Simulation summary

Q: What does r2SCAN+rVV10 give for CaNb2O4 (010) (Pbcm) on a MnPS3 (001) (C2/m) substrate?
A: The work of separation is 0.872 J/m², the smallest cross-interface atomic separation is 2.85 angstrom and the interface dipole is -1.93 eV.

Q: What does r2SCAN+rVV10 give for TaAs2 (20-1) (C2/m) on a BaTiF6 (11-20) (R-3m) substrate (remark: this method failed a lab check: work of separation)?
A: The work of separation is 0.309 J/m².

Q: What does r2SCAN+rVV10 give for P-6m2 WC(11-20) on Pnma SrCO3(001), fit 3 (remark: this method failed a lab check: work of separation)?
A: The work of separation is 0.725 J/m².

Task: estimate the r2SCAN+rVV10 result for CaZn2As2 (0001) (P-3m1) on a HfZrO4 (001) (P2_1) [ferroelectric hafnia (100)] substrate.
Answer: work of separation 0.819 J/m², smallest cross-interface atomic separation 2.01 angstrom and interface dipole 0.477 eV

Task: estimate the r2SCAN+rVV10 result for Hf5Te4 (100) (I4/m) on a MgGeP2 (100) (I-42d) substrate (remark: this method failed a lab check: work of separation).
Answer: work of separation 1.19 J/m²

Q: What does r2SCAN+rVV10 give for Fm-3m NaF(100) on Fm-3m HfO2(111)?
A: The work of separation is 0.642 J/m², the smallest cross-interface atomic separation is 2.11 angstrom and the interface dipole is -2.00 eV.

Q: What does r2SCAN+rVV10 give for CdAs2 (110) (I4_122) on a SnTe (100) (Fm-3m) substrate, lattice match 2?
A: The work of separation is 0.776 J/m², the smallest cross-interface atomic separation is 2.81 angstrom and the interface dipole is -0.466 eV.

Q: What does r2SCAN+rVV10 give for Zn2PN3 (100) (Cmc2_1) on an AlN (11-20) (P6_3mc) substrate?
A: The work of separation is 4.16 J/m², the smallest cross-interface atomic separation is 1.94 angstrom and the interface dipole is -0.659 eV.

Task: estimate the r2SCAN+rVV10 result for Ag2ZnSnS4 (001) (I-42m) on a CaZrO3 (100) (Pnma) substrate.
Answer: work of separation 0.553 J/m², smallest cross-interface atomic separation 2.29 angstrom and interface dipole 0.635 eV

Task: estimate the r2SCAN+rVV10 result for In (110) (I4/mmm) on a NbTe4 (100) (P4/mcc) substrate.
Answer: work of separation 0.734 J/m², smallest cross-interface atomic separation 2.99 angstrom and V_CPD -0.723 eV

Task: estimate the r2SCAN+rVV10 result for VN (100) (Fm-3m) on a KNdTe2 (10-11) (R-3m) substrate (remark: this method failed a lab check: work of separation).
Answer: work of separation 0.382 J/m²

Task: estimate the r2SCAN+rVV10 result for I4mm Pb2ZrTiO6(100) [perovskite (110)] on I-42d CuInSe2(110).
Answer: work of separation 0.790 J/m², smallest cross-interface atomic separation 1.98 angstrom and interface dipole -1.60 eV

Task: estimate the r2SCAN+rVV10 result for LaGaO3 (100) (Pnma) on a BaSiN2 (010) (Cmce) substrate.
Answer: work of separation 0.659 J/m², smallest cross-interface atomic separation 2.69 angstrom and interface dipole 1.38 eV

Q: What does r2SCAN+rVV10 give for RbErS2 (10-11) (R-3m) on a Si (100) (Fd-3m) substrate, lattice match 2?
A: The work of separation is 1.07 J/m², the smallest cross-interface atomic separation is 2.19 angstrom and the interface dipole is -2.47 eV.

Q: What does r2SCAN+rVV10 give for Na2S5 (110) (Pnma) on a Ge (110) (Fd-3m) substrate?
A: The work of separation is 0.855 J/m², the smallest cross-interface atomic separation is 2.30 angstrom and the interface dipole is -1.05 eV.

Q: What does r2SCAN+rVV10 give for IrO2 (110) (P4_2/mnm) on a CaPtO3 (011) (Cmcm) substrate (remark: this method failed a lab check: work of separation)?
A: The work of separation is 2.34 J/m².